Calculated properties

r²SCAN run on LaGaO (Cmcm) finished: elastic shear modulus = 37 GPa, Young modulus = 92 GPa
GGA-PBEsol run on NbBe2C2 (P-3m1) finished: mass per unit volume = 5.28 g cm⁻³, signed distance to the hull of all other phases (positive above) = 58 meV/atom, density of states at the Fermi level = 0.22 per eV per atom
HSE run on monoclinic Th4TiGe4MoN14 (Cm) finished: magnetic moment = 0.0 μB/atom
r²SCAN run on tetragonal tungsten digermanide (WGe2) (I4/mmm) finished: median-to-maximum ratio of the plasma frequencies along the three principal axes = 0.78, α_sol (flat surface) = 48 %, visible light transmission (VLT) at 200 nm film thickness = 0.00 %, negative of the ratio of the real to the imaginary part of the permittivity at 555 nm = 0.00, reflectivity at 555 nm = 56 %, reflectance difference between polarizations at 555 nm = 10 points
r2SCAN, Reuss's bound at 300 K run on rutile germanium dioxide finished: r2SCAN Reuss-averaged bulk modulus at room temperature = 231.3 GPa [experiment: bulk modulus 250 GPa (rutile type)]
G0W0 from r2SCAN run on trigonal Cu3Zn2Ga (P-3m1) finished: inelastic mean free path (IMFP) of 5 eV electrons from G₀W₀ = 5.8 nm, hot-hole lifetime at 2 eV (G0W0) = 17.3 fs, hole λ_inel (2 eV, G₀W₀) = 11.2 nm
Meep, on r2SCAN run on tetragonal HfTiTa2Re4 (P4/mmm) finished: wire-grid polarisation extinction ratio for 365 nm light = 52.4 dB, wire grid polarizer transmission (365 nm) = 58 %
r²SCAN run on tetragonal ZnMnGa4S8 (P-4) (remark: the magnetic order is undecided) finished: magnetic moment = 0.0 μB/atom
r²SCAN run on BiSn4PTe4 (Pnma) finished: mass per unit volume = 6.30 g cm⁻³, signed distance to the hull of all other phases (positive above) = 56 meV/atom, cohesive energy per atom = 2.94 eV atom⁻¹
isotropic Eliashberg theory in PBEsol run on orthorhombic Pb3Sn2 (Cmcm) finished: isotropic Migdal–Eliashberg critical temperature = 5.3 K
r²SCAN run on MgSnTeO6 (P312) finished: heat of formation = -1.8 eV atom⁻¹
the RPA on formation and cohesion (on r2SCAN's orbitals) run on B2 FeCo (remark: from ferromagnetic hcp Co) finished: energy of formation from the elements within the RPA = -0.12 eV atom⁻¹